First-principles data

[optB88-vdW//rev-vdW-DF2] reaction TiHCpCl2* + H* → TiCpCl2* + H2* on Al-terminated γ-TiAl(110) (remark: the same calculation in rev-vdW-DF2 missed its lab check; only an estimate, as no saddle converged): activation barrier with respect to the separately adsorbed reactants = 1.10 eV
[optB88-vdW//rev-vdW-DF2] MoF_ads + H_ads -> Mo_ads + HF_ads on Mo₃Si(110) (Si-terminated) (remark: the same calculation in rev-vdW-DF2 missed its lab check; the saddle is only one stage's, and another may be higher; DFT didn't follow the whole path): activation barrier with respect to the separately adsorbed reactants = 1.53 eV
[rev-vdW-DF2] formation of TaNBr₂* and HBr* from TaNBr₃* and H* on the nitrogen-terminated (10-11) facet of ε-TaN (remark: this method missed its lab check; only an estimate, as no saddle converged): activation barrier with respect to the separately adsorbed reactants = 2.38 eV
[rev-vdW-DF2] the reaction CoCl2* + SiH3* → CoCl* + SiH3Cl* on Co/Si-terminated CoSi(100) (remark: this method missed its lab check): activation barrier with respect to the separately adsorbed reactants = 0.93 eV
[rev-vdW-DF2] reaction Mo(acac)3* + O* → Mo(acac)2* + CH3C(O)2CHC(CH3)O* on Mo(110), acac: acetylacetonate (remark: this method missed its lab check; a much lower path may exist; only an estimate, as no saddle converged): activation barrier with respect to the separately adsorbed reactants = 1.99 eV
[optB88-vdW//rev-vdW-DF2] the reaction RuCl4* + AlH2* → AlH2Cl* + RuCl3* on Ru(0001) (remark: the same calculation in rev-vdW-DF2 missed its lab check; further bonds break past the saddle): activation barrier with respect to the separately adsorbed reactants = 0.39 eV
[RPBE//rev-vdW-DF2] reaction of adsorbed Rh(CH₂CHCH₂)₃ with adsorbed O to give adsorbed Rh(CH₂CHCH₂)₂ and adsorbed CH₂CHCH₂O on Rh(111) pre-covered with 5.1 O atoms per nm², 1.57 nm² surface supercell (remark: the barrier may be too high, as the path starts above the reactants' lowest state; the barrier may be too low, as DFT didn't follow the whole path; DFT didn't follow the whole path): activation barrier with respect to the separately adsorbed reactants = 1.94 eV
[r2SCAN+rVV10//rev-vdW-DF2] the reaction SiN(CH3)2* + H* → HN(CH3)2* + Si* on Si-terminated Mo5Si3(110) (remark: the same calculation in rev-vdW-DF2 missed its lab check; the saddle is only one stage's, and another may be higher; DFT didn't follow the whole path): activation barrier with respect to the separately adsorbed reactants = 2.01 eV
[rev-vdW-DF2] reaction Pt(MeCp)(CH3)3* + O* → Pt(MeCp)(CH2)(CH3)2* + OH* on Pt(111) (remark: this method missed its lab check): activation barrier with respect to the separately adsorbed reactants = 1.38 eV
[optB88-vdW//rev-vdW-DF2] Si₃H₈* + Cl* → SiH₃SiH₂SiH₂* + HCl* on Si-terminated TaSi₂(10-12) (remark: the same calculation in rev-vdW-DF2 missed its lab check; only an estimate, as no saddle converged): activation barrier with respect to the separately adsorbed reactants = 0.66 eV
[optB88-vdW//rev-vdW-DF2] reaction TiI4* + Si* → TiI3* + SiI* on Si-terminated C54-TiSi2(111) (remark: the same calculation in rev-vdW-DF2 missed its lab check; the surface itself rearranges): activation barrier with respect to the separately adsorbed reactants = 0.24 eV
[r2SCAN+rVV10//rev-vdW-DF2] the reaction MoCl4* + SiCl3* → MoCl3* + SiCl4* on Si-terminated tetragonal MoSi2(112) (remark: the same calculation in rev-vdW-DF2 missed its lab check; the surface itself rearranges; only an estimate, as no saddle converged): activation barrier with respect to the separately adsorbed reactants = 1.59 eV
[RPBE//rev-vdW-DF2] CH₃C(C)CH₃* + O* -> CH₃C(C)CH₂* + OH* on W (110): activation barrier with respect to the separately adsorbed reactants = 1.29 eV
[RPBE//rev-vdW-DF2] IrH(CO)₃* + H* -> Ir(CO)₃* + H₂* on Al/Ir-terminated IrAl (110) (remark: only an estimate, as no saddle converged): activation barrier with respect to the separately adsorbed reactants = 1.16 eV
[r2SCAN+rVV10//rev-vdW-DF2] surface reaction N(CH₃)₂* + NH₃* ⟶ HN(CH₃)₂* + NH₂* on the Hf/N-terminated HfN(100) slab (remark: the same calculation in rev-vdW-DF2 missed its lab check; the program warned about an electronic state; a lower minimum lies just before the saddle; the top lies below the separated reactants or products): activation barrier with respect to the separately adsorbed reactants = -0.14 eV
[rev-vdW-DF2] the reaction RhCl(CO)2* + SiH3* → Rh(CO)2* + SiH3Cl* on Si-terminated MnP-type RhSi(011) (axes b < a < c) (remark: this method missed its lab check; further bonds break past the saddle): activation barrier with respect to the separately adsorbed reactants = 0.95 eV
[RPBE//rev-vdW-DF2] IrCl₂* + H* -> IrCl* + HCl* on Ir (111) (remark: a bond is so stretched that an adsorbate may be little more than its pieces; the top lies below the separated reactants or products): activation barrier with respect to the separately adsorbed reactants = 0.78 eV
[rev-vdW-DF2] elementary step MoF₆* + H* → MoF₅* + HF* on β-Mo₂N(001) with mixed Mo/N termination (remark: this method missed its lab check; the saddle has no imaginary mode on a rigid slab; a lower path, on which other bonds change too, may exist): activation barrier with respect to the separately adsorbed reactants = 1.02 eV
[RPBE//rev-vdW-DF2] reaction Al(N(CH3)2)3* + TiCpCl3* → Al(N(CH3)2)3Cl* + TiCpCl2* on Al-terminated Al3Ti(110): activation barrier with respect to the separately adsorbed reactants = 1.86 eV
[r2SCAN+rVV10//rev-vdW-DF2] Sc(C₂H₅)Cl₂* + H* -> ScCl₂* + C₂H₆* on Al/Sc-terminated Al₃Sc (111) (remark: the same calculation in rev-vdW-DF2 missed its lab check): activation barrier with respect to the separately adsorbed reactants = 1.45 eV
[optB88-vdW//rev-vdW-DF2] Ta(CH₃)₂* + H* → Ta(CH₃)* + CH₄* on Al-terminated Al₃Ta(110) (remark: the same calculation in rev-vdW-DF2 missed its lab check; a lower minimum lies just before the saddle): activation barrier with respect to the separately adsorbed reactants = 0.81 eV
[optB88-vdW//rev-vdW-DF2] H₂* + F* → HF* + H* on an Si-terminated tetragonal-phase WSi₂(112) slab (remark: the same calculation in rev-vdW-DF2 missed its lab check): activation barrier with respect to the separately adsorbed reactants = 1.78 eV
[optB88-vdW//rev-vdW-DF2] the reaction NH3* + Cl* → NH2* + HCl* on Al/Co-terminated CoAl(110) (remark: the same calculation in rev-vdW-DF2 missed its lab check): activation barrier with respect to the separately adsorbed reactants = 1.67 eV
[optB88-vdW//rev-vdW-DF2] the reaction CCCHCCHO* + O* → CCCHCCO* + OH* on Cu(111) (remark: the same calculation in rev-vdW-DF2 missed its lab check): activation barrier with respect to the separately adsorbed reactants = 1.32 eV
[rev-vdW-DF2] NbBr₅* + H* → NbBr₄* + HBr* on Si-terminated NbSi₂(10-12) (remark: this method missed its lab check; a lower path, on which other bonds change too, may exist; probably too high; only an estimate, as no saddle converged; further bonds break past the saddle): activation barrier with respect to the separately adsorbed reactants = 1.53 eV
[RPBE//rev-vdW-DF2] the reaction NH3* + Cl* → NH2* + HCl* on Si-terminated IrSi(011) (axes b < a < c): activation barrier with respect to the separately adsorbed reactants = 1.35 eV
[RPBE//rev-vdW-DF2] formation of Hacac* and Co(acac)* from Co(acac)2* and H* on Co(0001), Hacac: acetylacetone (enol), acac: acetylacetonate (remark: only an estimate, as no saddle converged): activation barrier with respect to the separately adsorbed reactants = 1.37 eV
[RPBE//rev-vdW-DF2] the reaction CuCl* + Al* → AlCl* + Cu* on Al-terminated θ-CuAl2(001) (remark: the saddle is only one stage's, and another may be higher; DFT didn't follow the whole path): activation barrier with respect to the separately adsorbed reactants = 0.54 eV